Computed values

1. SnBi2 (C2/m): r2SCAN+rVV10 nearest-neighbour Bi–Bi distance 3.11 angstrom, shortest Sn–Bi distance 3.11 angstrom
2. PtF₆ (No. 62): r2SCAN+rVV10 shortest Pt–F distance 1.86 angstrom
3. C₁₀H₁₃N₂O₇Re (No. 2): r2SCAN+rVV10 shortest H–O distance 1.01 angstrom, shortest N–H distance 1.02 angstrom, shortest H–C distance 1.09 angstrom, shortest C–O distance 1.16 angstrom, shortest N–C distance 1.48 angstrom, shortest Re–C distance 1.90 angstrom
4. UAuGe (No. 194): r2SCAN shortest Au–Ge distance 2.59 angstrom, shortest U–Au distance 3.08 angstrom, shortest U–Ge distance 3.10 angstrom
5. BaRhNbO₆ (No. 5): r2SCAN shortest Rh–O distance 1.87 angstrom, shortest Nb–O distance 1.89 angstrom, shortest Ba–O distance 2.63 angstrom
6. Sr6MgTe8O22 (P1): r2SCAN shortest Te–O distance 1.84 angstrom, shortest Mg–O distance 1.99 angstrom, shortest Sr–O distance 2.42 angstrom
7. Ba₂Pt₆SnSb (No. 12): r2SCAN shortest Pt–Sb distance 2.63 angstrom, shortest Pt–Sn distance 2.66 angstrom, shortest Ba–Pt distance 3.29 angstrom
8. CaHf15O31 (P1): r2SCAN shortest Hf–O distance 1.97 angstrom, shortest Ca–O distance 2.21 angstrom
9. Sc₆GaSi₂ (No. 71): r2SCAN nearest-neighbour Si–Si distance 2.35 angstrom, shortest Sc–Si distance 2.65 angstrom, shortest Sc–Ga distance 2.89 angstrom
10. Ba₂ScSnSe₅ (No. 36): r2SCAN+rVV10 shortest Sc–Se distance 2.62 angstrom, shortest Sn–Se distance 2.63 angstrom, shortest Ba–Se distance 3.18 angstrom
11. Ca₆LaZn₂ (No. 12): r2SCAN shortest Ca–Zn distance 3.11 angstrom, shortest La–Zn distance 3.31 angstrom
12. HfMnAu4 (P4/mmm): r2SCAN nearest-neighbour Au–Au distance 2.79 angstrom, shortest Mn–Au distance 2.83 angstrom, shortest Hf–Au distance 2.87 angstrom
13. Sr2Ag3Zn4Sn (P-4m2): r2SCAN shortest Ag–Zn distance 2.59 angstrom, shortest Zn–Sn distance 2.73 angstrom, shortest Sr–Zn distance 3.39 angstrom
14. Sr₂RhIr₃As₄ (No. 115): r2SCAN shortest Ir–As distance 2.46 angstrom, shortest Rh–As distance 2.55 angstrom, shortest Sr–As distance 3.25 angstrom
15. TaVIr2 (P4/mmm): r2SCAN shortest V–Ir distance 2.62 angstrom, nearest-neighbour Ta–Ta distance 2.83 angstrom
16. Mg3Cu8Ag (P3m1): r2SCAN nearest-neighbour Cu–Cu distance 2.42 angstrom, shortest Mg–Cu distance 2.80 angstrom, shortest Cu–Ag distance 2.83 angstrom